DFT results

Formula	Case	Functional	Remark	Energy of the parent bulk crystal relative to the bulk monoclinic (P21/c) phase [meV per cation]
free-standing Hf0.5Zr0.5O2 slab (parent phase: polar orthorhombic Pca21, orientation: (001), cation layers: 6)	polar c axis, alternating Hf and Zr planes, 2 HCl adsorbed on each surface per 26 Å² cell, surfaces labeled by the as-cut polarization	LDA on r2SCAN+rVV10 geometries	not checked against measurements	43.9
a free-standing (111) film of 5 cation layers cut from cubic P-43m HfO2	with 2 × (O replaced by 2 F) on each face per 44 Å² cell	r2SCAN on r2SCAN+rVV10 geometries	not checked against measurements	176.4